Calculated properties

amorphous SiO2 slab bearing 4.1 OH per square nanometer of surface, band of the symmetric C-H stretch of CH2 bonded to C and N (the higher in wavenumber of 2 such; one mode per cell) at the reacting site before the step (O)2Hf(NEtMe)2* + H2O → (O)2Hf(NEtMe)(OH)* + HNEtMe (earlier: Hf(NEtMe)4 binds at O-H and loses NEtMe as HNEtMe, then the grafted group loses NEtMe as HNEtMe to another O-H), computational cell 1.5 nm² in area by rev-vdW-DF2 (remark: one small patch, and a learned potential made the glass) => avg. bond length (stretching bonds) 1.108 Å